compound, symmetry, system, method, result
orthorhombic CdMg5O6, "Amm2, orthorhombic", on the lattice of Mg5ZnO6, GGA-PBEsol, calculated band-gap energy 1.50 eV
tetragonal CuMoPt2, "P4/mmm, tetragonal", -, GGA-PBEsol, E_form -0.31 eV atom⁻¹
tetragonal Al3CaFe2, "P4/mmm, tetragonal", -, TM, average DOS within approximately ±0.2 eV of the Fermi level 0.534 states/eV per atom; electron spin polarization in an energy window around EF -10.87 %; maximum atom-resolved spin moment 1.800 μB
tetragonal Fe2Pd2ScZr3, "I4mm, tetragonal", -, GGA-PBEsol, E_form -0.47 eV atom⁻¹